Computed values

Cs₂PtF₄BrCl (I4mm, tetragonal) was studied in PET-MAD-S 1.6+D3(BJ) (machine-learned potential) (remark: doubtful: the cell and its end members may not have kept one structure), where its E_mix (ref. Cs₂PtF₄Cl₂ and Cs₂PtF₄Br₂, both I4/mmm) equals -0.769 meV/atom.